alpha-ferric oxide, reaction: anode_Li
functional: the RPA on a reaction (on r²SCAN's orbitals)
V_avg (RPA, vs. Li, lower cutoff 0.05 V): 1.65 V

monoclinic Ni3FeS4 (space group C2/m, No. 12), reaction: anode_Li
functional: the RPA on a reaction (on r²SCAN's orbitals, with some energies from r²SCAN)
remark: from its rivals
V_avg (RPA, vs. Li, lower cutoff 0.05 V): 1.96 V

tetragonal Sc2MoO6 (space group P42/mnm, No. 136)
functional: the RPA on a reaction (on r²SCAN's orbitals, with some energies from r²SCAN)
remark: from its rivals
V_avg (RPA, vs. Li, lower cutoff 0.05 V): 1.88 V

tetragonal Y2MoO6 (space group P42/mnm, No. 136)
functional: the RPA on a reaction (on r²SCAN's orbitals, with some energies from r²SCAN)
remark: from its rivals
V_avg (RPA, vs. Li, lower cutoff 0.05 V): 1.62 V

tetragonal yttrium oxytungstate (space group P42/mnm, No. 136)
functional: the RPA on a reaction (on r²SCAN's orbitals, with some energies from r²SCAN)
remark: from its rivals
V_avg (RPA, vs. Li, lower cutoff 0.05 V): 1.43 V

orthorhombic TaVO5 (space group Pnma, No. 62)
functional: the RPA on a reaction (on r²SCAN's orbitals)
V_avg (RPA, vs. Li, lower cutoff 0.05 V): 1.24 V